crystal & space group & case & functional & remark & result \\
\hline
Al3B2P4Sb & R3m & lattice fixed to that of Al3B2As4Sb & HSE06 & - & DOS near EF (about ±0.2 eV) 0.078 states/eV per atom \\
AlIr4Ti5 & P4/mmm & - & vdW-DF & - & DOS near EF (about ±0.2 eV) 1.059 states/eV per atom \\
BaIn2 & Imma & +1.5% biaxial strain in the (001) plane & LDA & - & DOS near EF (about ±0.2 eV) 0.227 states/eV per atom \\
AgAl3Ti2 & Cmmm & (010) in-plane biaxial strain of -1.5% & HSE06 & - & DOS near EF (about ±0.2 eV) 0.278 states/eV per atom; total energy per atom referenced to zero strain 5.069 meV/atom; average in-plane stress (tensile positive) -3.451 GPa \\
NbIrNiZn & I-4m2 & - & GGA-PBEsol & - & DOS near EF (about ±0.2 eV) 0.601 states/eV per atom; mean carrier speed at the Fermi energy 1.847 10⁵ m/s; GH 69.40 GPa; polycrystalline Young's modulus (Hill) 189.3 GPa; second-order elastic constant C11 258.3 GPa; second-order elastic constant C12 220.9 GPa \\
GaNi & Cmcm & lattice fixed to that of NbGa & GGA-PBEsol & - & DOS near EF (about ±0.2 eV) 0.770 states/eV per atom; mean carrier speed at the Fermi energy 4.690 10⁵ m/s \\
CInZr2 MAX phase & - & - & MS2 & - & DOS near EF (about ±0.2 eV) 0.271 states/eV per atom \\
ReS3SeV & P3m1 & - & r²SCAN+D3(BJ)+SOC & doubtful: a missing or small moment may come from starting with too little spin, or none & DOS near EF (about ±0.2 eV) 0.852 states/eV per atom \\
CInTi2 & P63/mmc & - & r²SCAN+rVV10 & - & DOS near EF (about ±0.2 eV) 0.293 states/eV per atom \\
ordered Ge0.25Si0.75 & Cc & uniaxially strained by -1.5% along [100] & MS-B86bl & - & DOS near EF (about ±0.2 eV) 0.064 states/eV per atom \\
Cs2F6NaZn & Fm-3m & external pressure of 4 GPa & optPBE-vdW & doubtful: the average over energy may be far from the value at the Fermi level itself, and can even change the other way & DOS near EF (about ±0.2 eV) 1.189 states/eV per atom \\
A15 GeV3 & Pm-3n & uniaxially strained by -0.5% along [001] & r²SCAN & - & DOS near EF (about ±0.2 eV) 1.398 states/eV per atom; total energy per atom referenced to zero strain 0.042 meV/atom; uniaxial stress (tension positive) -0.684 GPa \\
Cu4P2Sr & R-3m & - & TM & - & DOS near EF (about ±0.2 eV) 0.240 states/eV per atom \\
SrCr2C2 & I4/mmm & - & optB88-vdW & - & DOS near EF (about ±0.2 eV) 0.831 states/eV per atom; spin polarization around the Fermi energy -6.34 %; largest local spin magnetic moment μ_spin 0.339 Bohr magnetons \\
Br3IMo2O2 & P1 & - & r²SCAN+rVV10 & doubtful & DOS near EF (about ±0.2 eV) 0.319 states/eV per atom; largest local spin magnetic moment μ_spin 0.818 Bohr magnetons \\
niobium metal & - & - & LDA & - & DOS near EF (about ±0.2 eV) 1.503 states/eV per atom; mean carrier speed at the Fermi energy 5.705 10⁵ m/s \\
AgF6MgNa & P312 & - & GGA-PBEsol & doubtful: a missing or small moment may come from starting with too little spin, or none & DOS near EF (about ±0.2 eV) 1.140 states/eV per atom \\
CaRhNiSi2 & I-4m2 & - & HISS & - & DOS near EF (about ±0.2 eV) 0.407 states/eV per atom \\
ScNb2Al & P4/mmm & - & LAK & doubtful: the average over energy may be far from the value at the Fermi level itself, and can even change the other way & DOS near EF (about ±0.2 eV) 0.641 states/eV per atom \\
ScNi2Si2 & I4/mmm & - & SCAN & - & DOS near EF (about ±0.2 eV) 0.646 states/eV per atom \\
Sb2Se & P4/nmm & - & r²SCAN+rVV10 & - & DOS near EF (about ±0.2 eV) 0.379 states/eV per atom \\
AsHgSb & P3m1 & - & mBEEF & - & DOS near EF (about ±0.2 eV) 0.283 states/eV per atom; mean carrier speed at the Fermi energy 8.402 10⁵ m/s \\
Ga2LaNi2Sc & P-3m1 & lattice fixed to that of LaScNi2Sn2 & HSE06 & doubtful: a control may not isolate what it is meant to, or may not be quite as described & DOS near EF (about ±0.2 eV) 0.443 states/eV per atom \\
tungsten diarsenide & P6422 & - & r²SCAN & - & DOS near EF (about ±0.2 eV) 0.448 states/eV per atom \\
HfMoSe2Te2 & P3m1 & - & HSE06 & - & DOS near EF (about ±0.2 eV) 0.199 states/eV per atom \\
Cu2La2PSb & P-6m2 & lattice fixed to that of La2Pt2SbP & HISS & - & DOS near EF (about ±0.2 eV) 0.735 states/eV per atom \\
Al3CaFe2 & P4/mmm & +3.38% [110]/[001] shear strain & r²SCAN+SOC & - & DOS near EF (about ±0.2 eV) 0.504 states/eV per atom; largest local spin magnetic moment μ_spin 2.396 Bohr magnetons; max. abs. orbital moment on a single atom 0.063 Bohr magnetons \\
Al3CuNi2Y3 & P-62m & - & r²SCAN+rVV10 & - & DOS near EF (about ±0.2 eV) 0.635 states/eV per atom \\
Mo4Nb3W & P4/mmm & - & r²SCAN+rVV10 & - & DOS near EF (about ±0.2 eV) 0.517 states/eV per atom \\
ordered Ta3Mo0.5W1.5 & Amm2 & - & rev-vdW-DF2 & - & DOS near EF (about ±0.2 eV) 0.839 states/eV per atom \\
carborundum & P63/mmc & - & TPSS & - & DOS near EF (about ±0.2 eV) 0.104 states/eV per atom \\
CuHfSc2 & P4/mmm & uniaxially strained by +1% along [001] & LDA & - & DOS near EF (about ±0.2 eV) 1.079 states/eV per atom; mean carrier speed at the Fermi energy 2.727 10⁵ m/s \\